Calculated properties

Formula  System  Method  Remark  Oxygen-17 quadrupolar coupling C_Q [MHz]  Quadrupolar asymmetry
amorphous InGaZnO4 (cooled at 3 K/ps)  O atom (bonded to 1 Ga and 3 Zn; 3.05 Å from the defect) at an O vacancy holding one H (charge +1; as H on metal; the missing O was bonded to 2 In and 1 Zn; nearest metals Zn at 1.8 Å, In at 2.1 Å, In at 2.1 Å, Ga at 3.3 Å and Zn at 3.5 Å)  r²SCAN  such values missed their lab check; a learned potential made the glass  -2.46  0.82